r²SCAN+rVV10 run on Pb-doped CaTiO3 perovskite (1 Pb replacing Ca per 8 f.u.), stress-free cell, symmetry Pm (remark: not checked against measurements) finished: mean bond length of Ca = 2.486 Å, shortest bond of Ca = 2.332 Å, effective coordination number of Ca = 7.9, largest displacement of Ca from its ideal site = 0.28 Å, mean bond length of Pb = 2.626 Å, shortest bond of Pb = 2.441 Å